DFT results

r2SCAN gives Rb3AuPb4 (Pmmn) a hole effective mass along c of 0.31 m_0 and a m*_h,a of 0.49 m_0.
r2SCAN+rVV10 predicts that RbPrSiTe4 (P2_1/m) has an electron effective mass m* of 0.71 m_0.
r2SCAN gives AuSb2P (Pmm2) a real permittivity ε′ at 633 nm of -14 and an optical dielectric constant (imaginary part, 633 nm) of 26.
r2SCAN gives TaNb2Ge2 (P4/mbm) a second-order elastic constant C11 of 293 GPa, a second-order elastic constant C12 of 171 GPa, a second-order elastic constant C13 of 132 GPa, a second-order elastic constant C33 of 283 GPa, a second-order elastic constant C44 of 121 GPa and a second-order elastic constant C66 of 105 GPa.
r2SCAN gives SrCaGaGeN (P2_1/m) an E(VB) − E(VB−1) of 0.56 eV.
r2SCAN gives the La-Ni-Zn compound La2NiZn5 (Cmcm) a real permittivity ε′ at 633 nm of -8.2 and an optical dielectric constant (imaginary part, 633 nm) of 17.
r2SCAN+rVV10 gives Cs5Nb2S4Br9 (Immm) a ratio of bulk modulus to shear modulus of 2.17, a longitudinal wave velocity of 2.47 km s⁻¹, a shear wave velocity of 1.32 km s⁻¹, an average speed of sound of 1.48 km s⁻¹, a θ_Debye of 136 K and a minimum lattice contribution to the thermal conductivity of 0.27 W m-1 K-1.
r2SCAN+rVV10 gives CH4Co2O7P2 (C2/c) a net magnetization of 0.00 μB per atom.
r2SCAN gives the Mo-Fe-Ni compound MoFe2Ni (I-4m2) a volume per atom of 12.2 Å^3/atom.
r2SCAN+U+rVV10 predicts that aluminum titanium chloride (Al2TiCl8) (C2/c) has a second-order elastic constant C11 of 25.5 GPa, a second-order elastic constant C12 of 10.3 GPa, a second-order elastic constant C13 of 9.0 GPa, a second-order elastic constant C22 of 17.0 GPa, a second-order elastic constant C23 of 6.3 GPa and a second-order elastic constant C33 of 25.0 GPa.
r2SCAN predicts that lanthanum iron platinum germanide (La2FePt3Ge4) (P-4m2) has a bulk modulus K of 127 GPa.
r2SCAN gives the Ni-Zn-Ga compound NiZnGa4 (I4/mcm) an unscreened intraband plasma energy of 5.91 eV, a lowest principal unscreened plasma frequency of 5.05 eV, an energy of the lowest plasmon mode of 14.65 eV, a plasmonic figure of merit −ε′/ε″ at 633 nm of 0.22, an absorptance averaged over the solar spectrum in the opaque limit of 30 % and a light transmittance τ_v of a 10 nm layer of 12 %.
r2SCAN shifted to the HSE06 gap gives TlPr(SeO3)2 (C2/c) (remark: 4f levels left out) a threshold energy for direct absorption of 1 per micrometer of 4.88 eV, a calculated offset of the absorption onset above the band gap of 0.04 eV, a threshold energy for direct absorption of 10 per micrometer of 5.28 eV, a 589 nm absorption coefficient due to k-conserving transitions of 0.00 per μm and an ideal PCE at 0.5 μm absorber thickness (direct transitions only) of 0.0 %.
HSE06 gives PdSe8Cl2 (Pbca) a calculated lowest direct bandgap of 2.30 eV and a calculated SOC-corrected band gap of 2.20 eV.
r2SCAN predicts that YUPt6 (P4/mmm) has a heat of formation of -0.99 eV atom⁻¹.
r2SCAN gives lithium silver copper oxide (LiAgCu2O2) (Ibam) an effective mass of electrons along the crystallographic c axis of 0.87 m_0, a m_e*[100] of 1.1 m_0 and an electron effective mass along b of 1.4 m_0.
r2SCAN gives KSn2(PO4)3 (R-3c) an electron effective mass m* of 0.44 m_0.
r2SCAN predicts that Pd4Cu3Au (Pmma) has a volume per atom of 14.1 Å^3/atom.
HSE06 predicts that barium yttrium gold selenide (BaYAuSe3) (P2_1/m) has a calculated lowest direct bandgap of 1.26 eV, a calculated SOC-corrected band gap of 1.17 eV and a calculated direct gap E_g,dir with spin-orbit coupling included of 1.22 eV.
r2SCAN predicts that scandium iridium silicide (ScIr6Si4) (P-6m2) has an unscreened intraband plasma energy of 2.67 eV, a lowest principal unscreened plasma frequency of 2.35 eV, an energy of the lowest plasmon mode of 23.71 eV, an absorptance averaged over the solar spectrum in the opaque limit of 49 %, a light transmittance τ_v of a 10 nm layer of 23 % and a spectral extent of optical hyperbolicity of 0.00 eV.
r2SCAN gives Sc8SbTe3 (Pm) a second-order elastic constant C11 of 135 GPa, a second-order elastic constant C12 of 47.1 GPa, a second-order elastic constant C13 of 46.0 GPa, a second-order elastic constant C22 of 111 GPa, a second-order elastic constant C23 of 54.0 GPa and a second-order elastic constant C33 of 117 GPa.
r2SCAN predicts that Ni3Pt4Al (I4/mmm) has an unscreened intraband plasma energy of 4.74 eV, a lowest principal unscreened plasma frequency of 4.09 eV, a plasmonic figure of merit −ε′/ε″ at 633 nm of 0.41, an absorptance averaged over the solar spectrum in the opaque limit of 32 %, a light transmittance τ_v of a 10 nm layer of 20 % and a spectral extent of optical hyperbolicity of 0.00 eV.
r2SCAN predicts that the Dy-Ru-Ga compound DyRuGa3 (Pm-3m) has a heat of formation of -0.64 eV atom⁻¹.
r2SCAN predicts that Ac4TiO4Se4 (C2/m) has an electric field gradient V_zz at Ti of -15.9 ×10²¹ V/m², a titanium electric field gradient (EFG) asymmetry parameter of 0.04, an abs(C_Q) for Ti of 94.7 MHz and a highest-frequency Ti NQR line of 20.3 MHz.